DFT results

| crystal | system | theory | remark | result |
|---|---|---|---|---|
| bare W(110) surface | C atom (in CO; bonded to O, and to 4 W of the surface) of reacted tricarbonyl(1,3-cyclohexadiene)ruthenium (split into C8H8O2Ru (on W) and CO (on W)), coverage 0.88 per nm² | PBEsol ΔSCF on r2SCAN+rVV10 geometries | not checked against measurements; other products may be lower | core-level C 1s binding-energy shift (relative to C bonded to O and Ru in gaseous Ru(chd)(CO)3, after adding the adsorbate-free surface's work function) -3.14 eV |
| TiBr4 on the 2×1 reconstructed Si(100) surface terminated by one H per dimer atom | coverage 0.85 per nm², intact | HSE06-D3//r2SCAN+rVV10 | not checked against measurements | adsorption energy (negative if bound) -0.65 eV |